Calculations on Cu_i diffusion in WSi2 (tungsten silicide) [I4/mmm, No. 139] with PBEsol on r²SCAN geometries (remark: not checked against measurements; may not be converged with the cell's size) yield a transition-state solution energy of Cu, highest saddle, vs. elemental bulk Cu of 6.63 eV. Calculations on decomposition of adsorbed SiF3CH3 to adsorbed CH3 and adsorbed SiF3 on the Ir(111) surface with optB88-vdW//rev-vdW-DF2 (remark: not checked against measurements) yield a ΔE of reaction with adsorbates at infinite separation of -0.69 eV. With ωB97M-V//ωB97X-D3(BJ), we obtain for gaseous NbCl4(AsH3) (name: (arsine)tetrachloroniobium) (remark: not checked against measurements) an adiabatic IP of 7.62 eV. Calculations on an O atom (bonded to 1 In and 2 Ga; 3.27 Å from the defect) at an O vacancy (charge +2; the missing O was bonded to 1 In, 1 Ga and 1 Zn; nearest metals Ga at 2.1 Å, Zn at 2.1 Å, In at 2.3 Å, In at 3.7 Å and In at 3.8 Å) in amorphous In-Ga-Zn oxide (In:Ga:Zn = 2:1:1) with r²SCAN (remark: not checked against measurements; a learned potential made the glass; without the cell's charged background, about 0.2 eV higher per unit of positive charge; with the core hole its sign may differ) yield an O 1s binding energy shift without final-state effects, relative to the O average in the defect-free film of 0.66 eV and a defect-induced initial-state shift in the O 1s binding energy of the same atom of 0.36 eV. With GGA-PBEsol, we obtain for wurtzite Al0.67Sc0.33N with La on 8.33% of the cation sites ((0001) film at -1% biaxial strain, one quasi-random Al28Sc16La4N48 cell, uniform polarization reversal through the layered hexagonal structure) (remark: the same calculation in r2SCAN+rVV10 missed its lab check; real films switch at far lower fields) an intrinsic coercive field from the maximum slope of the switching path, forward of 33.2 MV/cm and an intrinsic switching field from the maximum slope of the energy path, backward of 29.7 MV/cm. With HSE06-D3(BJ)//r²SCAN+rVV10, we obtain for the etch step (*NH)2(*O)SiF + HCl(g) → (*NH)2SiClF + *OH (HCl breaking the Si-O back bond; NH in place of two of the site's O neighbours) on low-cristobalite SiO2(101) carrying 4.9 single silanol (≡Si–OH) sites per nm² (computational cell spanning 1.63 nm² in the surface plane) (remark: not checked against measurements) an energy change on adsorption of the intact reactant (negative if bound) of -0.50 eV, a ΔE_rxn from isolated reactants to product of 0.42 eV and a ΔEr for the best of the sites examined (separated reactants to product) of 0.34 eV. With rev-vdW-DF2//r²SCAN+rVV10, we obtain for the reaction SiCl3CH3(g) → SiCl2CH3* + Cl* (dissociative adsorption) at two neighbouring atoms of a step's edge (bare C and bare C) on H-covered 4H-SiC(0001) with bilayer steps, apart from the reacting sites (cell cross-section 2.62 nm² parallel to the surface) (remark: not checked against measurements) an energy of reaction, from isolated reactants to product of -1.27 eV. Calculations on an O atom (bonded to 2 Si at 1.61 to 1.64 Å with an angle of 165°; 1.6 Å from the defect's centre; 0.3 Å into the amorphous SiO2 from the interface) at a Si dangling bond (backed by two Si and one O) (charge 0; spin moment 1 μB; 0.8 Å into the Si from the interface) in a stack of SiO2 on Si(001) under 1.5% biaxial tension with r²SCAN ΔSCF on HSE06 geometries (remark: atoms' shifts narrowly missed their lab check; one small model of the interface; the mean of any spin-split line) yield an O 1s chemical shift relative to the same atom in the absence of the defect of -0.05 eV. Calculations on the Hf_Al defect in alpha-aluminum(III) oxide [R-3c, No. 167] (charge +1, atom: Al with 6 O at 1.83 to 2.02 Å, 2.8 Å from the defect) with r²SCAN yield a net Bader charge on Al in the ground state of 2.51 e and a change in Al Bader charge relative to the perfect crystal of 0.00 e. Calculations on interstitial molecular N2 in amorphous indium gallium oxide (In:Ga = 1:5) (EF = E_CBM, with respect to N2(g)) with HSE06 (remark: a learned potential made the glass; not checked against measurements; without dispersion) yield a SD of E_f over sites next to voids (q = 0) of 0.37 eV. With harmonic transition-state theory on optB88-vdW//rev-vdW-DF2, we obtain for the reaction Al(C2H5)* → Al* + C2H5* on Al/Sc-terminated Al3Sc(111) precovered with 13.8 Al per nm² (1.16 nm² of surface per periodic cell) (remark: the same calculation in rev-vdW-DF2 missed its lab check on clean surfaces' barriers; the saddle has no imaginary mode on a rigid slab) a lg(k_fwd/s⁻¹) at 200 °C of 4.5, a lg(k_fwd/s⁻¹) at 300 °C of 5.8, a lg(k_fwd/s⁻¹) at 400 °C of 6.8 and a 300 °C reverse rate constant per site at unit coverages, log10(k/s⁻¹) of 8.8. With B3LYP-D4/C-PCM, we obtain for the second transition state in the aqueous cleavage of the Si-C bond of SiF3-CH(SiH3)2 (a cluster model of SiC or SiCO) by water (3 further explicit waters, in pure water, associative path; at this point: Si-C breaks and H transfer) a Si–C distance to the leaving group of 2.397 Å and an imaginary frequency (absolute value) of 1016 cm⁻¹. Calculations on the reaction O-H* + SiCl4 → O-SiCl3* + HCl (first ligand exchange) on hydroxylated anatase TiO2(001), with 4.7 terminal OH per nm² (1.28 nm² cell) with HSE06-D3(BJ)//r²SCAN+rVV10 (remark: not checked against measurements; a more strongly bound state lies off this path) yield an energy of adsorption before reaction, with negative values for bound states of -0.65 eV. With PBE0-D3(BJ)//ωB97X-D3(BJ), we obtain for the gas-phase reaction MoOF4 + SiH(OSiH3)3 → MoO(Si(OSiH3)3)F3 + HF (second reactant: a molecular model of a hydride; surface modeled: silica) (remark: not checked against measurements) an enthalpy of reaction at 298 K of 80.3 kJ mol⁻¹. With RPBE//rev-vdW-DF2, we obtain for CH3NH(ads) → CH2NH(ads) + H(ads) on Al-terminated γ-TiAl(110) (remark: not checked against measurements) a ΔE of reaction with adsorbates at infinite separation of 0.72 eV. Calculations on GaN in the NaCl (B1) structure containing 4.17% zinc and 4.17% titanium on the metal sites (zero pressure, one Ga44Zn2Ti2N48 SQS) with r²SCAN+rVV10 (remark: not checked against measurements) yield a unit-cell parameter a of 4.218 Å. Calculations on the Mn_Si defect in Si (elemental silicon) (charge state 0, 3 unpaired spins) with GGA-PBEsol (remark: rough, as its electronic state depends on the k-points; rough, as an atom is too loosely held to be harmonic) yield a Mn self-force constant along the softest principal axis of 8.8 eV/Å², a Mn self-force constant in the principal direction of intermediate stiffness of 8.9 eV/Å² and an on-site force constant of Mn along the stiffest direction of 11.5 eV/Å². With r²SCAN+rVV10, we obtain for the etch step *ZrF + HF(g) → *ZrF-F + H (on 1 O) (HF splitting its H-F bond; once the site has reacted with 1 HF) on adsorbate-free m-ZrO2(-111) (simulation cell with a 1.33 nm² cross-section parallel to the surface) (remark: not checked against measurements; a higher saddle may lie on the way; the saddle covers only a later part of the step) an activation energy from the initial state of 0.06 eV, a transition-state energy relative to the separated reactants of -1.49 eV and an overall barrier height, max(Ej − Ei) for state j after state i of 0.06 eV. With ωB97M(2)//PBE0-D3(BJ), we obtain for the gas-phase reaction Si(CH2tBu)(OMe)3 → Si(OMe)3 + CH2tBu a bond-breaking enthalpy at 298 K of 399.0 kJ mol⁻¹. With r²SCAN, we obtain for the defect pair of interstitial nitrogen and off-center fluorine substituting for aluminum in Al (aluminium) [Fm-3m, No. 225] (supercell, N_sites = 108) (remark: not checked against measurements; may include binding to the vacancy beside F; the interaction reaches far, so further shells and periodic images may matter; only an order of magnitude, with no vibrational entropy) a log10 of the equilibrium association constant K = [XY]/([X][Y]) in dilute solution at 100 °C (pair and free-solute concentrations per host atom) of 5.7 and a log10 of the equilibrium association constant K = [XY]/([X][Y]) in dilute solution at 400 °C (pair and free-solute concentrations per host atom) of 3.5. Calculations on Mn substituting for Ga at the P core of a 30° Shockley partial in GaP (gallium monophosphide) [F-43m, No. 216] (Burgers vector 1/6⟨112⟩, line along ⟨110⟩, glide plane (111), core structure: glide set, with its core atoms paired along the line, one defect per 15.4 Å of line) with HSE06 on r²SCAN geometries (remark: the same calculation in r2SCAN missed its lab check in Si) yield a defect–dislocation binding energy for q = 0, positive for attraction of 0.84 eV. Calculations on Ti at the coincidence interface of Mo(110) with N-terminated WC-type TaN(0001) (one solute atom per 1.05 nm², matched at 15:14 surface cells, rotated by 0.4°, TaN strained by 1.4% and -0.7%) with RPBE (remark: the same calculation in r2SCAN missed its lab check; an idealized interface, with no sites tried inside the TaN; the fracture surfaces are metastable) yield a Rice-Wang embrittlement energy per solute atom, signed negative for embrittlers and positive for cohesion enhancers, solute ending up on the Mo fracture surface of 0.77 eV. With HSE06, we obtain for the C_i defect in AlN (aluminium nitride) (charge +1, spin 1/2, about Cs symmetry, nucleus: N with 4 Al at 1.85 to 1.91 Å, 3.68 Å from the atom with the most spin, mean of 2 alike) a ¹⁴N isotropic hyperfine coupling constant of 4.30 MHz, a ¹⁴N anisotropic hyperfine constant b (A∥ = a + 2b) of 0.81 MHz, a CQ(¹⁴N) of -0.41 MHz, an EFG asymmetry parameter η of 0.84, a local spin population from Voronoi analysis of 0.014 electrons and a Ns↑ − Ns↓ in the atom's PAW sphere of 0.002 electrons. With RPBE//r²SCAN+rVV10, we obtain for the reaction Ni* + 2 F* + Hacac(g) → Ni vacancy + NiF(acac)(g) + HF(g) at a top Ni atom (originally bonded to 5 F) on NiF2(110) surface (simulation cell with a 1.20 nm² cross-section parallel to the surface) (remark: r2SCAN+rVV10 missed its lab check on which materials etch) an energy of the overall reaction per atom removed of 2.16 eV. Calculations on the H_i defect in rutile germanium(IV) oxide (charge +1, Cs symmetry, local vibrational mode: the 4th highest of 4, mostly of atoms other than the defect's H, in a phonon gap) with r²SCAN (remark: its lab check passed, but had no case like this; may lie within the host's longitudinal optical band) yield a harmonic frequency of 488 cm⁻¹. Calculations on the reaction Ge-H* + SiH3Me → Ge-SiH2Me* + H2 (SiH3Me = methylsilane) on hydrogen-passivated Si0.5Ge0.5(100)-(2×1) surface with a single H on every dimer atom (cell footprint 1.22 nm²) with ωB97M-V//r²SCAN+rVV10 (remark: not checked against measurements; one random arrangement of the alloy) yield a ΔEr for forming the adsorbed products from the non-interacting reactants of -0.33 eV, an overall energy change of reaction from isolated reactants to isolated products of -0.29 eV and an energy of desorption of the volatile product of 0.04 eV. Calculations on the band of the N-H stretch of hydrogen-bonded NH2 bonded to two Si (the lower in wavenumber of 2 such; one mode per cell) at the reacting site before the step N-MoF5* + NH3 → N-MoF4(NH2)* + HF (earlier: MoF6 binds at N-H and loses F as HF; one surface proton had also moved) on β-Si3N4(0001) with surface densities of 6.0 nm⁻² for NH2 and 6.0 nm⁻² for NH (cell covering 1.5 square nanometres) with GGA-PBEsol (remark: not checked against measurements) yield an integrated IR absorption intensity per cell, polarised along the surface normal of 5.7 km/mol. Calculations on gas-phase cleavage of the parent ion MnBr2⁺ into the fragment ion MnBr⁺ and atomic Br with ωB97M-V//ωB97X-D3(BJ) (remark: not checked against measurements; spin-contaminated) yield an energy of dissociation at 0 K of 1.32 eV. Calculations on AlHF2* → AlHF* + F* on W(110) with RPBE//rev-vdW-DF2 yield an activation barrier relative to the adsorbed reactant of 0.51 eV and a transition-state energy referenced to the vapour-phase reactant of -1.44 eV. Calculations on the dissociation of adsorbed AlH(acac) into adsorbed AlH and adsorbed acac on Al/Ni-terminated NiAl(110) (acac: acetylacetonate) with optB88-vdW//rev-vdW-DF2 (remark: this method puts whole depositions too far uphill) yield a ΔE of reaction with adsorbates at infinite separation of 1.05 eV. Calculations on the (42-63) twin in WC-type TaN with RPBE (remark: not checked against measurements; a lower structure may exist) yield a W_sep (work of separation) of 2.94 J/m^2. Calculations on the reaction Y* + TaCl5(g) → [1 Ta in Y's place, with 2 Cl adsorbed]* + YCl3(g) at a top Y atom (originally bonded to 5 O) on pristine bixbyite Y2O3(111) surface (simulation cell with a 1.94 nm² cross-section parallel to the surface) with HSE06-D3(BJ)//r²SCAN+rVV10 (remark: not checked against measurements) yield an energy of reaction for the conversion of -5.04 eV.